bare wurtzite ZnO(10-10), reaction Zn* + WCl6(g) → [1 W in Zn's place, with 4 Cl adsorbed]* + ZnCl2(g) at a top Zn atom (originally bonded to 3 O), 1.34 nm² cell; r²SCAN+rVV10 (remark: not checked against measurements; a state may be metastable); reaction energy of the conversion -5.83 eV
amorphous HfO2 with 6.7 OH per nm², reaction [C6H6N]* + Hf(MeCp)2Me2 → Me* + [C6H6N]Hf(MeCp)2Me (Hf(MeCp)2Me2 = dimethylbis(methylcyclopentadienyl)hafnium) at a full inhibitor layer of aniline (bound by aniline + OH* → C6H6N* + H2O; 4.2 per nm²), 1.19 nm² cell, gas at 10 Pa; transition-state theory on r²SCAN+rVV10 (remark: not checked against measurements; a higher saddle may lie on the way; from a constrained structure, not a true saddle; one patch of a glass that a learned potential made; with estimated vibrations); log10 of the reverse rate constant in s⁻¹ (250 °C) -9.5; log10 of the reaction probability per collision (250 °C) -23.2
amorphous InGaZnO4 of low density (4.75 g/cm³), Ga atom (neighbours O at 1.81, 1.82, 1.85 and 1.91 Å; nearest metal Ga at 3.10 Å), defect-free, quenched sample 6; LAK ΔSCF on r²SCAN geometries (remark: not checked against measurements; a learned potential made the glass); core-level Ga 2p binding-energy shift (relative to its element's mean in the defect-free film) -0.48 eV
the reaction AlH2(acac)* → AlH(acac)* + H* on Ru(0001), acac: acetylacetonate; rev-vdW-DF2 (remark: this method missed its lab check); activation barrier from the adsorbed reactant 0.06 eV; energy of the transition state relative to the gas-phase reactant -3.39 eV
bare Ir(111) slab, surface Ir atom (bonded to H and 9 Ir; level with the adsorbate-free surface's top heavy atom; one of 3 alike) beside the adsorbed product of the step SiHMe3 → SiMe3* + H*, at a coverage of 0.98/nm²; r²SCAN ΔSCF on r²SCAN+rVV10 geometries (remark: its lab check passed, but had no case like this; the product may have lower forms); core-level Ir 4f7/2 binding energy (from the Fermi level, calibrated to one measured line) 60.32 eV; core-level Ir 4f7/2 binding-energy shift (relative to the substrate's own line) -0.49 eV; initial-state part of the Ir 4f7/2 shift (relative to the substrate's own line) -0.49 eV; final-state (screening) part of the Ir 4f7/2 shift (relative to the substrate's own line) 0.00 eV
initially clean Pd(110) after adsorption of 18.7 Cl atoms per nm², removal of one surface atom as Pd(g), cell area 0.86 nm²; r²SCAN+rVV10 (remark: not checked against measurements; a rebuilt layer, which a real surface needn't reach; an upper bound; its electronic state is in doubt; r2SCAN+rVV10's magnetism here may be an artefact); removal energy (at the easiest site found, with any ligands taken from the surface) 4.35 eV
dissociative electron capture by gaseous AlHBr to give AlBr + H⁻; r²SCAN-D4//ωB97X-D3(BJ) (remark: not checked against measurements); thermochemical threshold energy at 0 K 1.08 eV
methylated amorphous SiO2 (a model of SiOCH), with 2.8 Si-CH3 and 1.4 OH per nm², reaction O-H* + MoOCl4 → O-MoCl4(OH)*, 1.45 nm² cell; r²SCAN+rVV10 (remark: not checked against measurements; one patch of a glass that a learned potential made; the slab may have a lower form); reaction energy (from the separated reactants to the adsorbed products) 0.00 eV
diamond (carbon), substitutional O atom (O_C), charge state -2, free-carrier scattering neglected; HSE06 (partly with r²SCAN force constants) + T-matrix and Boltzmann transport (remark: the same calculation in r2SCAN missed its lab check on dopants that give free carriers; from a small supercell, whose images affect the defect strongly); threshold defect concentration (lowering the lattice thermal conductivity at 300 K by 10%) 1.7e+18 cm⁻³; threshold defect concentration (lowering the lattice thermal conductivity at 300 K by 50%) 2.4e+19 cm⁻³
anatase-type TiO2 with Ti-site co-doping by 2 Al and 2 Sb per 8 formula units, minimum-energy configuration among those examined, no residual stress, sp. gr. C2/m; r²SCAN+rVV10 (remark: not checked against measurements); share of O in the valence band edge 0.97; share of Ti in the conduction band edge 0.98
amorphous oxide with a metal composition of In:Ga:Zn = 1:3:2, O atom (of a hydroxyl; neighbours Zn at 1.97 Å (which has 4 O), In at 2.11 Å (6 O); H at 0.984 Å; 0.98 Å from the defect) at interstitial H (charge +1; as a hydroxyl; nearest metals Zn at 2.5 Å, In at 2.7 Å, Zn at 2.8 Å, Ga at 3.0 Å and Zn at 3.0 Å); r²SCAN (remark: not checked against measurements; a learned potential made the glass; without the cell's charged background, about 0.2 eV higher per unit of positive charge; with the core hole its sign may differ); initial-state O 1s binding-energy shift (relative to its element's mean in the defect-free film) 0.50 eV; initial-state O 1s binding-energy shift (relative to the same atom without the defect) 1.46 eV
a free-standing (100) film of 10 cation layers cut from tetragonal (P42/nmc) ZrO2, indexed on a 3.6 × 3.6 × 5.2 Å cell, bare; r²SCAN+rVV10 (remark: not checked against measurements; it may have no barrier to the lower form; only metastable); effective coordination number in cation layer 1 (counted from the surface, mean of both faces) 5.6; effective coordination number in cation layer 2 (counted from the surface, mean of both faces) 6.3; effective coordination number in cation layer 3 (counted from the surface, mean of both faces) 7.1; effective coordination number in cation layer 4 (counted from the surface, mean of both faces) 6.7; effective coordination number in cation layer 5 (counted from the surface, mean of both faces) 6.8
Ba-substituted perovskite SrTiO3 (4 Ba on Sr sites per 8 formula units), one quasi-random cell, (111) film at +2% biaxial strain, space group Cc, pseudocubic axes a ≤ b ≤ c; DFT-LDA (remark: not checked against measurements; for one orientation of the dopants; the cell is polar, so this may be a frozen ferroelectric's response; omits the quantum motion that keeps real SrTiO3 non-polar; includes local shifts around the defects); ionic polarization from formal charges 22.2 μC/cm²
amorphous oxide with a metal composition of In:Ga:Zn = 2:1:3, In atom (bonded to 5 O; 3.21 Å from the defect) at interstitial H (charge -1; as a hydroxyl; nearest metals Zn at 2.5 Å, Zn at 2.5 Å, Zn at 2.6 Å, In at 2.7 Å and In at 2.7 Å); r²SCAN (remark: not checked against measurements; a learned potential made the glass; metals trap two of the electrons, and in HSE06 such forms are almost never as stable as charge +1; includes a lasting rearrangement of the glass; without the cell's charged background, about 0.2 eV higher per unit of positive charge; with the core hole its sign may differ); initial-state In 1s binding-energy shift (relative to its element's mean in the defect-free film) 0.47 eV; initial-state In 1s binding-energy shift (relative to the same atom without the defect) 0.17 eV
wet-etch reaction in which aqueous HF2⁻ breaks the Si-Si bond of silicon modeled as a Si(OH)3-SiH3 cluster, explicit solvation by 3 further H2O, 1 mol dm⁻³ etchant, by an associative mechanism; ωB97M-V/C-PCM//B3LYP-D4 (remark: this method missed its lab check); Gibbs energy barrier at 25 °C (largest rise from the reactants or any minimum reached first) 48.9 kJ/mol; log10 of the Eyring rate per bond in s⁻¹ (25 °C, 1 mol/L of etchant) 4.2
wurtzite-structure GaN with an overall cation-site Sc fraction of 41.7% and the dopants placed only in every other basal plane, fully relaxed Ga28Sc20N48 supercell; HSE (remark: the same calculation in r2SCAN+rVV10 missed its lab check); optical permittivity perpendicular to c 5.55; optical permittivity along c 5.47